Computed values

Q: What does r²SCAN+rVV10, with faces that a learned potential relaxed and DFT didn't give for La4Ge3 (I-43d) (face: (1 0 0))?
A: The formation energy of a 5 nm particle, from slabs that a learned potential relaxed and DFT didn't is -0.723 eV per atom.

Q: What does r²SCAN, with faces that a learned potential relaxed and DFT didn't give for Os4Sr7O19 (#12)?
A: The formation energy of a 5 nm particle, from slabs that a learned potential relaxed and DFT didn't is -2.123 eV per atom.

Q: What does r²SCAN+rVV10, with faces that a learned potential relaxed and DFT didn't give for Ga2BaAs2 (#14)?
A: The formation energy of a 5 nm particle, from slabs that a learned potential relaxed and DFT didn't is -0.679 eV per atom.

Task: estimate the r²SCAN+rVV10, with faces that a learned potential relaxed and DFT didn't result for cryolite-type YNa3F6.
Answer: formation energy of a 5 nm particle, from slabs that a learned potential relaxed and DFT didn't -3.501 eV per atom

Q: What does r²SCAN+rVV10, with faces that a learned potential relaxed and DFT didn't give for La2LiGe3 (#69) (face: (3 1 5))?
A: The formation energy of a 5 nm particle, from slabs that a learned potential relaxed and DFT didn't is -0.657 eV per atom.

Task: estimate the r²SCAN+rVV10, with faces that a learned potential relaxed and DFT didn't result for PdTe (#84) (face: (0 0 1)).
Answer: formation energy of a 5 nm particle, from slabs that a learned potential relaxed and DFT didn't -0.160 eV per atom

Q: What does r²SCAN+rVV10, with faces that a learned potential relaxed and DFT didn't give for Sc4Ge3 (#220) (face: (1 0 0))?
A: The formation energy of a 5 nm particle, from slabs that a learned potential relaxed and DFT didn't is -0.698 eV per atom.

Q: What does r²SCAN, with faces that a learned potential relaxed and DFT didn't give for TiB (#63)?
A: The formation energy of a 5 nm particle, from slabs that a learned potential relaxed and DFT didn't is -0.626 eV per atom.

Task: estimate the r²SCAN+rVV10, with faces that a learned potential relaxed and DFT didn't result for Y3AsTe2 (C2/m) (face: (0 0 1)).
Answer: formation energy of a 5 nm particle, from slabs that a learned potential relaxed and DFT didn't -1.527 eV per atom

Task: estimate the r²SCAN+U, with faces that a learned potential relaxed and DFT didn't result for beta-VTeO4 (P21/c) (face: (0 1 0)).
Answer: formation energy of a 5 nm particle, from slabs that a learned potential relaxed and DFT didn't -1.749 eV per atom

Q: What does r²SCAN, with faces that a learned potential relaxed and DFT didn't give for Pm3Si5 (#43)?
A: The formation energy of a 5 nm particle, from slabs that a learned potential relaxed and DFT didn't is -0.523 eV per atom.

Task: estimate the r²SCAN, with faces that a learned potential relaxed and DFT didn't result for CoTbSi (#129).
Answer: formation energy of a 5 nm particle, from slabs that a learned potential relaxed and DFT didn't -0.502 eV per atom